| formula | space group | system | method | remark | result |
|---|---|---|---|---|---|
| 4H-SiC | No. 186 | N(C)–Cl(C) pair, 4H polytype, charge -1, spin 1/2, on the hexagonal site of C and the hexagonal site of C, about C1 symmetry, nucleus: Si with 3 C at 1.83 to 1.84 Å and 1 Cl at 2.43 Å, with the most spin | hybrid DFT (HSE06) | - | atomic spin population (Voronoi partitioning) 0.300 electrons; atomic s spin population ρ_s (PAW sphere) 0.013 electrons; p contribution to the site's PAW-sphere spin magnetisation 0.117 electrons; d-orbital spin population in the atom's PAW sphere 0.017 electrons |
| monoclinic HfO2 | P21/c | F on O's site next to Sn on Hf's site, charge 0, spin 1/2, on the O site with 3 Hf at a mean 2.08 Å, about C1 symmetry, nucleus: Hf with 7 O at 2.01 to 2.29 Å, 3.84 Å from the atom with the most spin | DD-PBE0 on HSE06 geometries | this charge is never the stable one | atomic spin population (Voronoi partitioning) 0.006 electrons |